Crystal & Space group & Case & Functional & Remark & Result \\
\hline
wurtzite AlN & P63mc & Sc on Al's site next to Sc on Al's site, charge 0 & r2SCAN & - & Bader effective charge of an individual N atom at a distance of 1.3 Å from the defect center -2.10 e; Bader effective charge of an individual N atom at a distance of 2.1 Å from the defect center -2.26 e; avg. Bader charge (2 N sites, 2.6 Å from defect center) -2.25 e; avg. Bader charge (2 Al sites, 2.7 Å from defect center) 2.40 e; avg. Bader charge (2 N sites, 3.1 Å from defect center) -2.25 e; Bader effective charge of an individual N atom at a distance of 3.5 Å from the defect center -2.26 e \\
wurtzite GaN & - & tin–aluminum defect pair (Sn_Ga–Al_Ga), charge state +1 & r2SCAN & - & Bader effective charge of an individual N atom at a distance of 3.5 Å from the defect center -1.60 e; avg. Bader charge (2 Ga sites, 3.5 Å from defect center) 1.62 e; Bader effective charge of an individual N atom at a distance of 3.6 Å from the defect center -1.62 e; avg. Bader charge (4 Ga sites, 4.2 Å from defect center) 1.62 e; Bader effective charge of an individual Ga atom at a distance of 4.7 Å from the defect center 1.62 e \\
h-BN & - & vacancy–silicon defect pair (v_B–Si_B), at the measured lattice, charge -2, atom: N with 2 B at 1.42 to 1.59 Å and 1 Si at 1.64 Å, part of the defect & r2SCAN & - & net Bader charge on N in the ground state -2.22 e; change in N Bader charge relative to the perfect crystal 0.00 e \\
a-Si3N4 with 4.3 NH2/nm² and 4.3 NH/nm² & - & N atom (in a molecule with no bond to the surface; bonded to H and 2 Si) of intact adsorbed SiMe3(NHSiMe3), surface coverage 0.86 nm⁻² & r²SCAN on r²SCAN+rVV10 geometries & one small patch, and a learned potential made the glass; the surface is metastable, as it has a lower form & net Bader charge of the nitrogen atom in the ground state -1.99 e; Bader charge of N with the core hole (hole charge included) -1.58 e; Bader electron gain ΔN of the adsorbate in response to core ionization (overestimates the transferred charge) 0.09 \\